oxygen vacancy in amorphous In–Ga–Zn–O (In:Ga:Zn = 2:1:2), N = 161 atoms, sample 2; DD-PBE0 + transition-state theory with r²SCAN prefactors (remark: a learned potential made the glass; not checked against measurements); log10 of the defect's diffusivity in cm²/s (at 100 °C, Fermi level at the conduction band minimum, with trapping at charge 0) -25.3; log10 of the defect's diffusivity in cm²/s (at 200 °C, Fermi level at the conduction band minimum, with trapping at charge 0) -20.1; log10 of the defect's diffusivity in cm²/s (at 300 °C, Fermi level at the conduction band minimum, with trapping at charge 0) -16.7; log10 of the defect's diffusivity in cm²/s (at 400 °C, Fermi level at the conduction band minimum, with trapping at charge 0) -14.3
loss of one H atom from adsorbed CH$_{2}$CHC to the surface, forming CHCHC* and H*, on Si-terminated NiSi$_{2}$(111); r²SCAN+rVV10//rev-vdW-DF2 (remark: not checked against measurements); reaction energy (each species adsorbed separately) 0.15 eV
low-density amorphous InGaZnO$_{4}$ (5.53 g/cm³), O atom (bonded to 1 In, 2 Ga and 1 Zn; 3.05 Å from the defect) at interstitial H (charge -1; as H on metal; nearest metals Zn at 1.6 Å, Zn at 2.0 Å, Zn at 2.6 Å, Ga at 3.1 Å and Ga at 3.2 Å); LAK on r²SCAN geometries (remark: such values missed their lab check; a learned potential made the glass; usually not the lowest form at this charge; the sign means little, as η is near 1); quadrupole coupling C_Q of ¹⁷O -3.22 MHz
polar orthorhombic hafnium oxide (Pca2$_{1}$), vacancy on the oxygen sublattice neighboring a vacancy on the oxygen sublattice, charge +1, spin 1/2, on the O site with 3 Hf at a mean 2.10 Å and the O site with 4 Hf at a mean 2.18 Å, about C1 symmetry, nucleus: O with 4 Hf at 2.12 to 2.29 Å, 2.12 Å from the atom with the most spin; hybrid DFT (HSE06) (remark: the electron may be partly the host's own); isotropic ¹⁷O hyperfine coupling a -10.0 MHz; axial ¹⁷O hyperfine coupling b (A∥ = a + 2b) -1.73 MHz; quadrupole coupling eQVzz/h of ¹⁷O -1.16 MHz; field-gradient asymmetry η 0.83; net spin on the atom (in its Voronoi cell) 0.011 electrons; net s spin on the atom (in its PAW sphere) 0.001 electrons
gaseous GaFBr, name: bromofluorogallium; ωB97M-V//ωB97X-D3(BJ); change in the cation's energy on relaxing from the neutral's geometry -1.15 eV; change in the anion's energy on relaxing from the neutral's geometry -0.59 eV
SiHI2 adsorbed on Co/Si-terminated CoSi2(110); optB88-vdW//rev-vdW-DF2 (remark: the same calculation in rev-vdW-DF2 missed its lab check; some starts fell apart, so it may be short-lived); formation energy (against HI(g), SiH4(g) and H2(g)) -2.94 eV
amorphous In-Zn-O with In:Zn = 1:1, H atom (neighbours Zn at 1.74 Å (which has 4 O), Zn at 1.76 Å (4 O); nearest O at 2.30 and 2.36 Å) with the most spin in its sphere at interstitial H (charge 0; as H on metal; nearest metals Zn at 1.7 Å, Zn at 1.8 Å, In at 3.0 Å, In at 3.1 Å and Zn at 3.2 Å); LAK on r²SCAN geometries (remark: a learned potential made the glass; the structure isn't a minimum in HSE06; this form is never the stable one in HSE06); isotropic ¹H hyperfine coupling 674 MHz; principal ¹H hyperfine value (smallest in size) 672 MHz; principal ¹H hyperfine value (middle in size) 675 MHz; principal ¹H hyperfine value (largest in size) 676 MHz
process SiCl$_{2}$(OH)(g) + e⁻ → SiCl(OH)(g) + Cl⁺(g) + 2e⁻; PBE0-D3(BJ)//ωB97X-D3(BJ) (remark: not checked against measurements); thermochemical threshold energy at 0 K 15.84 eV
NH/TiN(111) (1 ML, bulk-continuation N sites), surface N atom (bonded to H and 3 Ti; level with the surface's top heavy atom; one of 12 alike); r²SCAN+rVV10 (remark: an idealized termination); bond length N-H 1.02 Å; bond length N-Ti 2.03 Å
ordered In$_{0.125}$Al$_{0.875}$N (Cm), boron dopant on a nitrogen site, atomically ordered alloy, substitution at the 2a Wyckoff site, 4 neighbouring Al atoms, average site–Al distance 1.94 Å; hybrid DFT (HSE06) (remark: the host's gap may be too narrow); transition level above valence band (+4/+1) 1.38 eV; transition level below conduction band (+4/+1) 3.17 eV; transition level above valence band (+1/0) 1.81 eV; transition level below conduction band (+1/0) 2.74 eV; transition level above valence band (0/-1) 2.56 eV; transition level below conduction band (0/-1) 1.99 eV
a-In–Ga–Zn–O with cation ratio In:Ga:Zn = 5:1:6, O atom (bonded to 2 In and 2 Zn; 3.82 Å from the defect) at an O vacancy holding one H (charge +1; as H on metal; the missing O was bonded to 1 In, 1 Ga and 1 Zn; nearest metals Ga at 1.8 Å, In at 2.0 Å, Zn at 2.8 Å, In at 3.4 Å and Zn at 3.7 Å); HSE06 on r²SCAN geometries (remark: such values missed their lab check; a learned potential made the glass); quadrupole coupling C_Q of ¹⁷O 5.20 MHz
clean (110) surface of RuAl, surface Ru atom (bonded to 6 Al and 4 Ru, and to Cl of the adsorbate; 0.2 Å above the adsorbate-free surface's top heavy atom; one of 4 alike) beside intact adsorbed NbCl5, surface coverage 1.00 nm⁻²; r²SCAN ΔSCF on r²SCAN+rVV10 geometries (remark: its lab check passed, but had no case like this; its calibration, in a metal, may not carry over; at best metastable, as a reacted form is lower); core-level Ru 3d5/2 binding energy (from the Fermi level, calibrated to one measured line) 278.95 eV
rearranged NH$_{2}$/NH-terminated amorphous Si$_{3}$N$_{4}$ after replacement of 1.7 NH$_{2}$/nm² with Cl, 1.16 nm² slab cell; HSE06//r²SCAN+rVV10 (remark: one patch of a glass that a learned potential made); shift of the vacuum level from the unmodified surface (against the potential deep in the slab) 0.56 eV
H$_{2}$SO$_{4}$ attack on cluster-modeled low-k organosilicate (Si(CH$_{3}$)(OH)$_{2}$-OSiH$_{3}$) in water with Si-O bond rupture, associative reaction path, 1 M etchant as a preformed complex, 3 added explicit waters; LC-ωPBE-D3(BJ)/SMD//B3LYP-D4 (remark: this method missed its lab check); Gibbs energy barrier at 25 °C (largest rise from the reactants or any minimum reached first) 80.3 kJ/mol; log10 of the Eyring rate per bond in s⁻¹ (25 °C, 1 mol/L of preassociated etchant) -1.3
pre-reactive complex of WOF$_{4}$ and CH$_{3}$OH in their gas-phase addition to form W(CH$_{3}$O)(OH)F$_{4}$, 2S+1 = 1; ωB97X-D3(BJ); entropy at 298 K and 1 bar relative to the separated reactants -150.7 J/(mol K); total Hirshfeld charge on the first reactant's atoms -0.29 e
isolated neutral He–Cr atom pair, lowest-energy electronic solution found, vs. two non-interacting atoms; scalar-relativistic LDA (remark: not checked against measurements); interaction energy (1.2 Å apart) 4.613 eV; interaction energy (1.3 Å apart) 3.050 eV; interaction energy (1.4 Å apart) 1.980 eV; interaction energy (1.5 Å apart) 1.277 eV; interaction energy (1.6 Å apart) 0.846 eV; interaction energy (1.8 Å apart) 0.412 eV